Calculated properties

Ba2TaS2Se2 (No. 139) was studied in PET-MAD-S 1.6 (machine-learned potential), where its bulk modulus equals 58 GPa.
ordered Cs0.5Na2.5Bi (11-20) (No. 156) (thickness t = 5.4 Å) was studied in LDA, where its E_vac − E_CBM equals 1.94 eV.
Within HSE06, ordered InAs0.8Sb0.2 (100) (No. 44) (thickness t = 4.4 Å) is found to have an E_vac − E_VBM of 5.43 eV.
A Ca dopant on a Bi site (Ca_Bi) in tetragonal zircon BiVO4 (No. 141) (1/6 substitution) was studied in rMS-RPBEl, where its computed largest energy gap near the Fermi level equals 2.559 eV and its computed E_LUMO − E_HOMO equals 0.000 eV.
Sr4RhAg2 (C2/m) was studied in HSE06 (remark: doubtful: it includes the strain energy of another functional's geometry), where its formation enthalpy equals -0.23 eV atom⁻¹.
Within r2SCAN, PtNiSb4 (P2/m) is found to have a DOS within ~0.4 eV of EF of 0.328 states/eV per atom.
Ru4Ir (No. 166) was studied in r2SCAN, where its DOS within ~0.2 eV of EF equals 0.966 states/eV per atom.
Within r2SCAN, Sb3AsAg4Se8 (No. 166) is found to have a cell volume per atom of 23.3 Å³ per atom.
A Zn dopant on a Hg site (ZnHg) in HgCN2 (No. 14) (x_Zn = 25%) was studied in rVV10, where its a-axis length equals 5.370 Å, its cell parameter along the b axis equals 7.039 Å, its length of lattice vector c equals 6.678 Å and its ΔV_atom/V_atom equals -7.087 %.
Within HSE06, W3MoN4 (Pmn21) is found to have a DOS within ~0.4 eV of EF of 0.428 states/eV per atom.
Within TPSS, In2S3 (R-3c) is found to have a computed largest energy gap near the Fermi level of 0.661 eV and a computed E_LUMO − E_HOMO of 0.661 eV. Measurements on In2S3 (β, I41/amd) find a band gap of 2.1 eV (indirect).
Rb2BaSn2Se4 (No. 12) was studied in HSE06, where its computed Eg^dir equals 1.241 eV.
The neutral Pt vacancy (VPt) in Pt3Cu5 (No. 166) (supercell size: 32 atoms, chemical potential limit: Cu-rich) was studied in PET-OMat-S (machine-learned potential), where its defect formation enthalpy ΔHf equals 1.41 eV.
A neutral Ti antisite on the Nb site (TiNb) in TiNbF6 (No. 225) (32-atom host supercell) was studied in PBEsol, where its total magnetization of the cell equals 11 μB and its largest single-site spin moment (m_max) equals 1.065 μB.
Within vdW-DF-C09, the neutral P vacancy (VP) (site 2 of 4) in InGaPAs (No. 160) (48-atom host supercell) (remark: doubtful: the moment doesn't fit the electron count, so bands are partly filled on this k-mesh) is found to have a total magnetization of the cell of 0.791 μB and a largest single-site spin moment (m_max) of 0.167 μB.
Within HSE06, V6AlSn (Pm-3) is found to have a DOS within ~0.4 eV of EF of 1.012 states/eV per atom.
Within OFR2, neutral N at an interstitial site (N_i) in La9In3C2 (No. 164) (28-atom host supercell, chemical potentials taken from the elemental phases) (remark: doubtful: it includes the strain energy of another functional's geometry) is found to have a defect formation enthalpy ΔHf of -3.60 eV.
Within r²SCAN+rVV10, LaTa2Fe3 (110) (No. 123) (thickness t = 8.6 Å) is found to have a magnetic moment of 0.60 μB/atom.
Within r²SCAN+rVV10, YbCd (No. 221) is found to have a DOS within ~0.4 eV of EF of 5.420 states/eV per atom.
Sc2PtSn (P4/mmm) was studied in PBEsol, where its cell volume per atom equals 19.8 Å³ per atom.
The (110) surface of SnPtGe (F-43m) (6.6 Å film) was studied in HISS (remark: doubtful: it includes the strain energy of another functional's geometry), where its γ_surf equals 0.84 J/m2.
WCo5PtAl (No. 38) was studied in r2SCAN, where its a-axis length equals 4.148 Å, its cell parameter along the b axis equals 5.441 Å, its length of lattice vector c equals 8.639 Å, its theoretical density equals 11.93 g/cc, its mean NN distance equals 2.478 Å and its mean W–neighbor distance (12 nearest neighbors) equals 2.600 Å.
ordered In0.5Ga0.5P (No. 123) was studied in HSE06, where its computed electronic band gap equals 0.00 eV. As measured, In0.5Ga0.5P (alloy, F-43m) has a band gap of 1.9 eV (298 K, direct, random alloy (disordered Ga/In)).
Within r2SCAN, an O dopant on a N site (ON) in Ta4Al2CN (No. 164) (1/4 substitution) is found to have a DOS within ~0.4 eV of EF of 0.341 states/eV per atom.